At the LAK on r²SCAN geometries level, InP (F-43m) with Sn replacing 3.12% of the P atoms (6.1×10²⁰ cm⁻³) (regular array of uncharged dopant atoms, r2SCAN+rVV10-optimized cell of the undoped host, spin-orbit effects omitted) (remark: not checked against measurements; its carriers are neither clearly free nor bound; the valence band edge is ill-defined) shows a computed mean in-gap impurity-band position ⟨EIB⟩ − E_VBM (minority spin) of 0.29 eV, a computed bottom of the dopant-induced minority-spin band in the bandgap, referenced to the top of the valence band of 0.18 eV, a computed top of the minority-spin in-gap impurity band relative to the VBM of 0.42 eV, a minority-spin in-gap impurity band filling of 53 %, a Sn-projected weight of the in-gap impurity band (minority spin) of 26 % and a contribution from the neighbours of Sn to the impurity band in the band gap (minority spin) of 21 %.

According to r2SCAN, heavily oxygen-doped 3C-SiC (F-43m) with 1.56% silicon-site substitution (7.6×10²⁰ cm⁻³) (non-SOC calculation, ordered array of charge-neutral dopants, local symmetry C2v, undoped lattice constants from r2SCAN) (remark: not checked against measurements) has a computed mean in-gap impurity-band position ⟨EIB⟩ − E_VBM (minority spin) of 1.66 eV, a computed bottom of the dopant-induced minority-spin band in the bandgap, referenced to the top of the valence band of 1.37 eV, a computed top of the minority-spin in-gap impurity band relative to the VBM of 1.78 eV, a minority-spin in-gap impurity band filling of 0.0 %, an O-projected weight of the in-gap impurity band (minority spin) of 9 % and a contribution from the neighbours of O to the impurity band in the band gap (minority spin) of 44 %.

According to TASK on r²SCAN geometries, heavily zinc-doped 3C-SiC (F-43m, doping concentration 3.0×10²¹ cm⁻³, 6.25% Si-site substitution) (periodic charge-neutral doping, pristine r2SCAN lattice constants, SOC not included) (remark: not checked against measurements; its carriers are neither clearly free nor bound; the valence band edge is ill-defined) has a computed mean in-gap impurity-band position ⟨EIB⟩ − E_VBM (minority spin) of 0.30 eV, a computed bottom of the dopant-induced minority-spin band in the bandgap, referenced to the top of the valence band of -0.01 eV, a computed top of the minority-spin in-gap impurity band relative to the VBM of 0.59 eV, a minority-spin in-gap impurity band filling of 33 %, a Zn-projected weight of the in-gap impurity band (minority spin) of 16 % and a contribution from the neighbours of Zn to the impurity band in the band gap (minority spin) of 40 %.

According to LAK on r²SCAN geometries, AlAs (F-43m) with Ge replacing 1.56% of the As atoms (3.4×10²⁰ cm⁻³) (periodic charge-neutral doping, pristine r2SCAN lattice constants, SOC not included) (remark: not checked against measurements; its carriers are neither clearly free nor bound; the valence band edge is ill-defined) has a computed mean in-gap impurity-band position ⟨EIB⟩ − E_VBM (minority spin) of 0.12 eV, a computed bottom of the dopant-induced minority-spin band in the bandgap, referenced to the top of the valence band of 0.09 eV, a computed top of the minority-spin in-gap impurity band relative to the VBM of 0.19 eV, a minority-spin in-gap impurity band filling of 53 %, a Ge-projected weight of the in-gap impurity band (minority spin) of 19 % and a contribution from the neighbours of Ge to the impurity band in the band gap (minority spin) of 11 %.